Computed values

At the r2SCAN level, a Ga atom (bonded to 4 O; 2.93 Å from the defect) at interstitial H (charge -1; as H on metal; nearest metals Zn at 1.6 Å, Ga at 2.0 Å, Zn at 2.2 Å, Zn at 2.8 Å and Ga at 2.9 Å) in amorphous InGaZnO4 (cooled at 3 K/ps) (remark: such values missed their lab check; a learned potential made the glass; usually not the lowest form at this charge) shows a nuclear quadrupole coupling constant C_Q of ⁷¹Ga of -13.7 MHz and a ηQ of 0.83.